First-principles data

Task: estimate the HSE06 result for Fr$_{2}$LuAgI$_{2}$Br$_{4}$ (I4/mmm) (remark: doubtful: it includes the strain energy of another functional's geometry).
Answer: mixing enthalpy with respect to Fm-3m Fr$_{2}$LuAgBr$_{6}$ and Fm-3m Fr$_{2}$LuAgI$_{6}$ 4.537 meV atom⁻¹

Q: What does HSE06 give for Fr2LuAgI5Br (I4mm) (remark: doubtful: it includes the strain energy of another functional's geometry)?
A: The mixing enthalpy with respect to Fm-3m Fr$_{2}$LuAgBr$_{6}$ and Fm-3m Fr$_{2}$LuAgI$_{6}$ is 2.373 meV atom⁻¹.